Simulation summary

| Formula | Symmetry | System | Functional | Remark | Result |
|---|---|---|---|---|---|
| ZrSe$_{2}$I$_{2}$ | C2/m, no. 12 | free-standing 2D crystal, 4-layer stack | rVV10 | - | cleaving energy 0.3 J m⁻² |
| La2Cs2SeSTe2 | Pm | - | PET-OMAD-S (machine-learned potential) | - | ΔH$_{mix}$ relative to LaCsSeTe (R3m) and LaCsSTe (R3m) 0.716 meV atom⁻¹ |
| Sc$_{2}$CoAl$_{4}$Ge$_{2}$ (100) surface | I4/mmm, no. 139 | film thickness 6.0 Å | DFT (PBEsol) | - | work function 4.4 eV |
| AuCu5Ga2 | I4/mmm | neutral Ga-on-Cu antisite (next to 8 Cu and 4 Ga), 32-atom cell | HSEsol | - | D(E) averaged from about 0.4 eV below to about 0.4 eV above E$_{F}$ 0.237 states/eV per atom |
| Sc$_{4}$S$_{3}$ | Cmmm, no. 65 | - | r²SCAN+D3(BJ) | - | D(E) averaged from about 0.4 eV below to about 0.4 eV above E$_{F}$ 0.518 states/eV per atom |
| Li2TlCl3 | P-4m2 | - | r2SCAN meta-GGA | doubtful | CBM effective mass 0.81 m_e |
| Ag$_{3}$TeSe$_{3}$F | R3m, no. 160 | - | M06-HF | - | computed E$_{gap}$ 6.5 eV |
| Y$_{8}$Sb$_{3}$Te$_{4}$ | C2/m, no. 12 | $\mathrm{P_{Te}}$ (site 3 of 3), substituted fraction x = 1/8 | HSE06 hybrid DFT | - | D(E) averaged from about 0.4 eV below to about 0.4 eV above E$_{F}$ 0.365 states/eV per atom |
| CoPd$_{2}$Ni$_{5}$ | C2/m, no. 12 | - | HSE06 hybrid DFT | - | computed E$_{gap}$ 0.0 eV |
| LaZrTe$_{3}$ (110) surface | C2/m, no. 12 | film thickness 7.8 Å | r²SCAN+SOC | doubtful: the gap is so narrow that the bands may be crossed or inverted | computed E$_{g}$^dir 0.183 eV |
| Rh$_{3}$Al$_{4}$ (0001) surface | R$\bar{3}$m, no. 166 | film thickness 13.4 Å | HSE12+SOC | - | computed E$_{gap}$ 0.0 eV |
| TiCoNi2Si2 | P21/m | - | HISS | - | computed E$_{gap}$ 0.0 eV |